DFT results

r²SCAN gives PdV4S8 (P6_3/mmc) a N_4d(EF) of Pd in states/(eV·Pd atom) of 0.90, a N_3d(EF) of V in states/(eV·V atom) of 0.81 and a N_3p(EF) of S in states/(eV·S atom) of 0.19.
r²SCAN predicts that MnPd12Cu3 (P4/mmm) has a N_3d(EF) of Mn in states/(eV·Mn atom) of 0.15, a N_4d(EF) of Pd in states/(eV·Pd atom) of 1.04 and a N_3d(EF) of Cu in states/(eV·Cu atom) of 0.16.
r²SCAN predicts that AcCdSi (Imma) has a N_6d(EF) of Ac in states/(eV·Ac atom) of 0.86, a N_5f(EF) of Ac in states/(eV·Ac atom) of 0.13, a N_4d(EF) of Cd in states/(eV·Cd atom) of 0.010 and a N_3p(EF) of Si in states/(eV·Si atom) of 0.20.
r²SCAN predicts that Ta2NbRu3 (P4/mmm) has a N_5d(EF) of Ta in states/(eV·Ta atom) of 0.44, a N_4d(EF) of Nb in states/(eV·Nb atom) of 0.79 and a N_4d(EF) of Ru in states/(eV·Ru atom) of 0.49.
r²SCAN gives BaMgGa (Pnma) a N_5d(EF) of Ba in states/(eV·Ba atom) of 0.93, a N_4s(EF) of Ga in states/(eV·Ga atom) of 0.026 and a N_4p(EF) of Ga in states/(eV·Ga atom) of 1.66.
r²SCAN gives Ti2Pd9Ge (P4/mmm) a N_3d(EF) of Ti in states/(eV·Ti atom) of 0.28, a N_4d(EF) of Pd in states/(eV·Pd atom) of 0.073, a N_4s(EF) of Ge in states/(eV·Ge atom) of 0.018 and a N_4p(EF) of Ge in states/(eV·Ge atom) of 0.41.
r²SCAN gives Sr3PdZn (P2_1/m) a N_4d(EF) of Sr in states/(eV·Sr atom) of 0.88, a N_4d(EF) of Pd in states/(eV·Pd atom) of 0.11 and a N_3d(EF) of Zn in states/(eV·Zn atom) of 0.006.
r²SCAN gives La5Cu6 (Cmmm) a N_5d(EF) of La in states/(eV·La atom) of 1.08, a N_4f(EF) of La in states/(eV·La atom) of 0.11 and a N_3d(EF) of Cu in states/(eV·Cu atom) of 0.063.
r²SCAN gives Rh3BiTe (Pmc2_1) a N_4d(EF) of Rh in states/(eV·Rh atom) of 0.71, a N_6s(EF) of Bi in states/(eV·Bi atom) of 0.074, a N_6p(EF) of Bi in states/(eV·Bi atom) of 0.30, a N_5s(EF) of Te in states/(eV·Te atom) of 0.063 and a N_5p(EF) of Te in states/(eV·Te atom) of 0.34.
r²SCAN gives PaRu3 (Pm-3m) a N_6d(EF) of Pa in states/(eV·Pa atom) of 0.43, a N_5f(EF) of Pa in states/(eV·Pa atom) of 0.42 and a N_4d(EF) of Ru in states/(eV·Ru atom) of 0.89.
r²SCAN predicts that Ta3C2 (P-3m1) has a N_5d(EF) of Ta in states/(eV·Ta atom) of 0.38 and a N_2p(EF) of C in states/(eV·C atom) of 0.065.
r²SCAN+rVV10 gives Ba4InBi4 (P4_2/nmc) a N_5d(EF) of Ba in states/(eV·Ba atom) of 0.20, a N_5s(EF) of In in states/(eV·In atom) of 0.002, a N_5p(EF) of In in states/(eV·In atom) of 0.012, a N_6s(EF) of Bi in states/(eV·Bi atom) of 0.004 and a N_6p(EF) of Bi in states/(eV·Bi atom) of 0.95.